formula	theory	remark	log10 of the forward rate constant in s⁻¹ (200 °C)	log10 of the forward rate constant in s⁻¹ (300 °C)	log10 of the forward rate constant in s⁻¹ (400 °C)	log10 of the backward rate constant in s⁻¹ (300 °C, per site at unit coverages)	log10 of the reaction probability per collision from the gas (300 °C)
F-transfer step from adsorbed ZnF₂ to the Ru(0001) surface, ZnF₂* → ZnF* + F*	harmonic transition-state theory on optB88-vdW//rev-vdW-DF2	the same calculation in rev-vdW-DF2 missed its lab check on barriers; no saddle was found on the path	11.6	12.1	12.5	11.0	0.0